Computed values

Within r2SCAN+rVV10, calibrated, Be2SnF6 in Cmmm is found to have an IS (119Sn) of 1.85 mm/s.

Gd2SnS2I4 in P-3m1, No. 164 was studied in r2SCAN+rVV10, calibrated, where its IS (119Sn) equals 4.06 mm/s.

Within r2SCAN+rVV10, calibrated, CaEuSnCl6 in P-6 is found to have an IS (119Sn) of 4.43 mm/s.

CoSn3PO4 in R3m, No. 160 was studied in r2SCAN+rVV10, calibrated, where its IS (119Sn) equals 2.75 mm/s.